formula  space group  system  theory  remark  result
RuNi8  I4/mmm  -  PBEsol  -  DOS within ~0.4 eV of E$_{F}$ 1.469 states/eV per atom; spin polarization near the Fermi level -29.68 %; Voigt–Reuss–Hill shear modulus 109.1 GPa; VRH-averaged elastic modulus E 283.5 GPa; elastic tensor component C$_{11}$ 410.6 GPa; elastic tensor component C$_{12}$ 105.4 GPa
Mn$_{5}$NiS$_{8}$  #119  -  HSE12s  -  maximum site-projected spin moment 4.098 μB
SnGeSi12  R3m  neutral Si vacancy (site 8 of 12), 56-atom cell, from the pure elements  MACE-MPA-0 (machine-learned potential)  -  E$_{f}$ 2.5 eV
Ta2RuAl3  P63/mmc  (10-10) surface, 4.4 Å film  HSE06  -  calculated band gap 0.0 eV
ScCuSeS  Cm  -  r²SCAN  -  directionally averaged hole effective mass (harmonic mean) 0.431 m_0; Voigt–Reuss–Hill shear modulus 37.01 GPa; VRH-averaged elastic modulus E 96.62 GPa; enthalpy of mixing ΔH$_{mix}$ from the P3m1 end members ScCuSe$_{2}$ and ScCuS$_{2}$ 3.820 meV/atom; isotropic Poisson ratio (VRH) 0.305; longitudinal acoustic velocity (polycrystalline average) 5.301 km s⁻¹
Mg2InN  -  (11-20) film, about 8 Å thick (on the ordered crystal's own axes)  PBEsol  -  work function Φ 3.9 eV
La3Pt4Zn4  C2/m  -  r²SCAN  -  unit-cell edge length a 8.567 Å; cell length b 14.45 Å; cell parameter along the c axis 4.143 Å
Sc$_{8}$Se$_{7}$N  #69  dopants close together  r²SCAN  doubtful  pair association energy (negative favors association) -0.034 eV
PdPt$_{3}$Te$_{3}$Se$_{5}$  #146  -  r²SCAN  doubtful: differences from other cells or methods may come from unequal k-meshes, smearings or other settings  bulk elastic modulus 100 GPa
La$_{2}$Pt$_{2}$SbP(11$\bar{2}$0) surface  #156  film thickness 8.8 Å  HSE06  -  calculated direct gap E$_{g}$,dir 0.532 eV
Al$_{2}$InGaSe$_{2}$S$_{2}$  #8  -  TPSSh  -  calculated band gap 2.2 eV
Nb$_{2}$Pt$_{3}$  #69  -  r²SCAN  -  mean atomic volume 16 Å^3/atom